## bare W(110), intact adsorbed (benzene)(1,3-cyclohexadiene)ruthenium, coverage 0.88 per nm²
r2SCAN on r2SCAN+rVV10 geometries results
remark: partly dissociated, with a bond stretched by over 18%
Φ (with adsorbate): 3.57 eV